{"compound": "Pd₅AlP", "space_group": "P4/mmm, no. 123", "method": "r2SCAN meta-GGA", "Pd–P nearest-neighbor distance [Å]": 2.41, "Pd–Al nearest-neighbor distance [Å]": 2.75}
{"compound": "Rb₂NaVSe₄", "space_group": "Fddd, no. 70", "method": "r²SCAN+rVV10", "V–Se nearest-neighbor distance [Å]": 2.29, "Na–Se nearest-neighbor distance [Å]": 2.80, "Rb–Se nearest-neighbor distance [Å]": 3.44}
{"compound": "CdZn₂AsI₃", "space_group": "Pm, no. 6", "method": "r²SCAN+rVV10", "Zn–As nearest-neighbor distance [Å]": 2.38, "Cd–As nearest-neighbor distance [Å]": 2.55, "Zn–I nearest-neighbor distance [Å]": 2.61}
{"compound": "Y₄GaTe₃", "space_group": "P2/c, no. 13", "method": "r²SCAN+rVV10", "Y–Ga nearest-neighbor distance [Å]": 2.83, "Y–Te nearest-neighbor distance [Å]": 3.04}
{"compound": "Cs2BaPu3O12", "space_group": "P-1", "method": "r²SCAN+U", "Pu–O nearest-neighbor distance [Å]": 1.78, "Ba–O nearest-neighbor distance [Å]": 2.79, "Cs–O nearest-neighbor distance [Å]": 3.00}
{"compound": "ZrPdSi₃", "space_group": "P2/m, no. 10", "method": "r2SCAN meta-GGA", "Pd–Si nearest-neighbor distance [Å]": 2.31, "Si–Si nearest-neighbor distance [Å]": 2.34, "Zr–Si nearest-neighbor distance [Å]": 2.81}
{"compound": "AgIn2Po3At", "space_group": "Cm", "method": "r²SCAN+rVV10", "Ag–Po nearest-neighbor distance [Å]": 2.79, "In–Po nearest-neighbor distance [Å]": 2.87, "In–At nearest-neighbor distance [Å]": 2.89}
{"compound": "Ni₂FeGa", "space_group": "Fm-3m, no. 225", "method": "r2SCAN meta-GGA", "Ni–Fe nearest-neighbor distance [Å]": 2.47, "Ni–Ga nearest-neighbor distance [Å]": 2.47}
{"compound": "Rb3KCaCl6", "space_group": "R-3c", "method": "r²SCAN+rVV10", "Ca–Cl nearest-neighbor distance [Å]": 2.72, "K–Cl nearest-neighbor distance [Å]": 3.10, "Rb–Cl nearest-neighbor distance [Å]": 3.33}
{"compound": "KInGe", "space_group": "P4/nmm, no. 129", "method": "r2SCAN meta-GGA", "In–Ge nearest-neighbor distance [Å]": 2.86, "K–Ge nearest-neighbor distance [Å]": 3.46}
{"compound": "Hf4Ru7Si6", "space_group": "Im-3m", "method": "r2SCAN meta-GGA", "Ru–Si nearest-neighbor distance [Å]": 2.49, "Hf–Ru nearest-neighbor distance [Å]": 2.83}
{"compound": "Ag2CdPuO6", "space_group": "R-3", "method": "r2SCAN meta-GGA", "Pu–O nearest-neighbor distance [Å]": 2.00, "Ag–O nearest-neighbor distance [Å]": 2.21, "Cd–O nearest-neighbor distance [Å]": 2.27}